Simulation summary

According to PBEsol ΔSCF on r2SCAN+rVV10 geometries, a surface Zn atom (bonded to 4 O; 2.6 Å below the adsorbate-free surface's top heavy atom; one of 2 alike) beside reacted SiMe3Cl (split into C3H9Si (on O) and Cl (on In)) on amorphous InGaZnO4 with 6.9 OH per nm² (coverage 0.86 per nm²) (remark: its lab check passed, but had no case like this; one small patch, and a learned potential made the glass; the surface is metastable, as it has a lower form; other products may be lower) has a ΔE_B(Zn 2p3/2) relative to the substrate line of 0.27 eV.